Simulation summary

[ωB97X-D3(BJ)] gaseous SiH(vinyl)⁺, doublet, cation of: hydrido(vinyl)silicon: ZPE = 1.347 eV, min. harmonic vib. freq. = 219 cm^-1, highest vibrational frequency in the harmonic approximation = 3254 cm^-1
[r2SCAN on HSE06 geometries] α-Al2O3 (space group R-3c), Zn on Al's site, charge 0, spin 1/2, about C1 symmetry, nucleus: Zn with 6 O at 1.92 to 2.12 Å, part of the defect, 2.08 Å from the atom with the most spin: eQV_zz/h (⁶⁷Zn) = 34.2 MHz, N↑ − N↓ in the atom's Voronoi cell = 0.141 electrons
[PBEsol] TiSi₂ (titanium disilicide) (space group Cmcm, orthorhombic), Si randomly substituted for Ti, 12.1 per 100 lattice sites, or 36% of the Ti sites (remark: the lattice partly rebuilt itself on relaxing; not fully relaxed): g(EF), electronic density of states per atom at the Fermi level = 0.34 states/(eV atom)
[r2SCAN ΔSCF] monoclinic HfO2 (space group P21/c), F on O's site next to S on O's site, charge +1, on the O site with 3 Hf at 2.04 to 2.14 Å, atom: F with 3 Hf at 2.19 to 2.32 Å, 5 O at 2.47 to 2.71 Å and 1 S at 2.65 Å, part of the defect (remark: such values missed their lab check, which had only other elements): F 1s core-level shift with respect to F_O in the +1 charge state = -0.54 eV, F 1s BE shift due to initial-state effects, relative to the F-on-O defect at q = +1 = -0.38 eV, final-state screening term in ΔEB(F 1s) relative to F_O(q = +1) = -0.16 eV
[rev-vdW-DF2] bare (100) surface of TiN, ordered monolayer of the thiol C2H6S (R-SH → RS* + ½ H2, R = ethyl), 4.48 molecules per nm², 2 per cell (remark: this kind of calculation missed its lab check): coating thickness t (highest atom of the surface before coating to highest atom of the monolayer, H ignored) = 4.1 Å
[ωB97M-V//ωB97X-D3(BJ)] OH⁺ formation by elimination of neutral HfF₂(OH) from gas-phase HfF₂(OH)₂⁺ (remark: not checked against measurements): D(0 K) = 7.30 eV
[HISS] hydrogen interstitial defect in a-Ga-Zn-O, Ga/Zn = 1/5, 150-atom sample no. 3, Fermi level at the conduction band minimum, against ½H2 (remark: a learned potential made the glass; the activation energy is too high, to judge by measurements): formation plus migration energy for long-range diffusion, from the lowest-energy site, charge state +1 = 0.80 eV
[HSE06 on r2SCAN geometries] amorphous In-Ga-Zn oxide (In:Ga:Zn = 4:1:1), O atom (neighbours In at 2.10 Å (which has 4 O), In at 2.12 Å (4 O), In at 2.27 Å (6 O), In at 2.36 Å (6 O); 2.73 Å from the defect) at an O vacancy (charge +1; the missing O was bonded to 4 In; nearest metals In at 1.8 Å, In at 2.1 Å, In at 2.2 Å, In at 2.6 Å and In at 3.6 Å) (remark: not checked against measurements; a learned potential made the glass; this form is never the stable one in HSE06): ¹⁷O isotropic hyperfine coupling constant = -61.5 MHz, principal ¹⁷O hyperfine coupling constant of smallest magnitude = -48.7 MHz, ¹⁷O hyperfine coupling Ayy (intermediate-magnitude principal value) = -49.0 MHz, principal ¹⁷O HFCC (largest in magnitude) = -86.7 MHz
[CCSD(T)//ωB97X-D3(BJ)] gas-phase dissociative ionization e⁻ + As(iPr)Cl2 → As(iPr)Cl⁺ + Cl + 2 e⁻ (remark: not checked against measurements): minimum energy thermochemically required for the reaction at 0 K = 11.28 eV
[r2SCAN] amorphous InGaZnO4 of low density (5.53 g/cm³), Zn atom (bonded to 4 O; to 3 O without the defect; 3.53 Å from the defect) at an O vacancy holding one H (charge +1; as H on metal; the missing O was bonded to 2 In, 1 Ga and 1 Zn; nearest metals Ga at 1.8 Å, In at 2.2 Å, In at 2.6 Å, Zn at 3.6 Å and Zn at 3.7 Å) (remark: not checked against measurements; a learned potential made the glass; includes a lasting rearrangement of the glass; without the cell's charged background, about 0.2 eV higher per unit of positive charge; with the core hole its sign may differ): Zn 1s BE shift (initial state only) vs. mean Zn BE of the defect-free film = 0.22 eV, initial-state Zn 1s core-level binding energy shift relative to the same atom in the defect-free structure = -0.83 eV
[rev-vdW-DF2//r2SCAN+rVV10] Si(111):H with one H per top Si, etch step (*Si)SiI3 + I(g) → *Si• + SiI4(g) (I• breaking the last Si-Si back bond), 1.15 nm² cell (remark: r2SCAN+rVV10 missed its lab check on barriers; a lower path may exist; its electronic state is in doubt; semilocal DFT tends to lower or remove radicals' barriers): ΔE‡ relative to the adsorbed state = 1.01 eV, reverse barrier height referenced to the adsorbed products = 1.00 eV
[HSE06 on r2SCAN geometries] amorphous Si₃N₄ with one added Tl atom, Fermi level at mid-gap (remark: not checked against measurements; a learned potential made the glass; the guest binds to a flaw of the glass in some cells): energetically favoured charge state = 1 e
[r2SCAN+rVV10] clean (110) surface of molybdenum, reaction Ru(tmm)(CO)3 → Ru(tmm)(CO)2* + CO* (Ru(tmm)(CO)3 = tricarbonyl(trimethylenemethane)ruthenium) at a full inhibitor layer of acetylacetone (enol) (bound by Hacac → C5H7O2* + ½ H2; 3.3 per nm²), 1.54 nm² cell (remark: not checked against measurements; a higher saddle may lie on the way; an unconfirmed saddle): ETS relative to the separated reactants = 2.36 eV, ΔE‡ (from the adsorbed state) = 2.90 eV, TS energy on the inhibited surface relative to that on the uninhibited surface, each at its best site = 7.71 eV
[PBEsol on rescaled r2SCAN geometries] single F atom inserted into amorphous Ti₃₅Si₂₂N₄₃, mean over cells, without zero-point energy (remark: not checked against measurements; for H in metallic glasses such barriers are mostly above the measured ones; a learned potential made the glass): per-atom activation energy of the permeation coefficient with F₂ gas as the reference state = -1.67 eV
[DLPNO-CCSD(T)/CBS//B3LYP-D4 plus ωB97M-V/SMD solvation] aqueous cleavage of the Si-N bond of Si(OH)2-NH in the ring Si(OH)2NH(SiH2NH) (a cluster model of silicon nitride) by water, 3 further explicit waters, in pure water, associative path (remark: this method missed its lab check): Gibbs free energy of association of the separated reactants into the reactant complex at 25 °C = 16.1 kJ/mol, Gibbs free energy of the first transition state (Si-O bond formation) relative to the separated reactants at 25 °C = 50.4 kJ/mol, Gibbs energy of the addition intermediate at 25 °C measured from the isolated reactants = 40.0 kJ/mol, product-complex free energy at 25 °C, referenced to the free reactants = -92.6 kJ/mol
[LDA on r2SCAN+rVV10 geometries] tetragonal (P4mm) PbTiO₃(001) sandwiched between short-circuited Pt(001) electrodes, 17 cation planes thick, ending in TiO2, fcc Pt strained to fit the film, abrupt single-domain model, with Nb in place of all the outermost cations at its top interface, polarized away from the top interface (remark: the same calculation in HSE06 missed its lab check; a band edge may be pinned at the Fermi level): φBn at the interface where P points from the electrode into the film = 0.24 eV, n-type Schottky barrier with polarisation pointing towards the interface = 0.33 eV, hole injection barrier at the electrode from which the polarization points away = 1.41 eV, p-type Schottky barrier with polarisation pointing towards the interface = 1.31 eV